clean (110) facet of W, reaction [C8H17S]* + HfCl4 → Cl* + [C8H17S]HfCl3* at a full inhibitor layer of 1-octanethiol (bound by OctSH → C8H17S* + ½ H2; 6.1 per nm²), less one molecule per cell,, 1.48 nm² supercell | r²SCAN+rVV10 | reacting Hf···S separation at the transition state: 2.65 Å | reacting Hf···Cl separation at the transition state: 3.08 Å | reacting Cl···W separation at the transition state: 2.46 Å
Ru(0001) + (2×2)-O_hcp at θ = 1/4, reaction [C4H9S]* + HfCl4 → Cl* + [C4H9S]HfCl3* at a full inhibitor layer of butanethiol (bound by BuSH → C4H9S* + ½ H2; 5.7 per nm²), less one molecule per cell,, 1.76 nm² supercell | r²SCAN+rVV10 (remark: the reference layer relaxed to a lower form) | reacting Hf···S separation at the transition state: 3.19 Å | reacting Hf···Cl separation at the transition state: 4.12 Å | reacting Cl···Ru separation at the transition state: 3.53 Å